Calculated properties

crystal  symmetry  method  remark  formation energy referenced to the Cm phases of CuHgInTe3 and CuHgInS3 [meV per atom]
ordered CuHgInTe0.5S2.5  P1  HSEsol  doubtful: it includes the strain energy of another functional's geometry  19.12